Computed values

DFT (PBEsol) predicts that AlIn$_{2}$P$_{2}$Sb (P3m1, trigonal) has a DOS near E$_{F}$ (about ±0.4 eV) of 0.085 states/eV per atom.

DFT (PBEsol) gives neutral v$_{\mathrm{Ge}}$ (site 1 of 5) in Ge$_{7}$C (C2/m, monoclinic) (32 atoms per supercell) a DOS near E$_{F}$ (about ±0.4 eV) of 0.180 states/eV per atom.